DFT results

Task: estimate the HSE06 on r²SCAN+rVV10 geometries result for layered hexagonal (held flat) AlN with Gd on 16.7% of the cation sites (clamped to the wurtzite phase's (0001) plane at 0% biaxial strain, one quasi-random Al40Gd8N48 cell) (remark: not checked against measurements; 4f levels left out).
Answer: highest occupied eigenvalue with the wurtzite film's set to zero (anion alignment) 1.00 eV and ΔE_c (conduction-band edge minus that of the wurtzite film, anion-referenced) -0.30 eV

Task: estimate the ωB97X-D3(BJ) result for gaseous AsH2(NH2) (name: aminoarsine).
Answer: zero point energy (ZPE) 1.149 eV, lowest harmonic wavenumber ν̃_min 289 1/cm and maximum harmonic vibrational wavenumber 3667 1/cm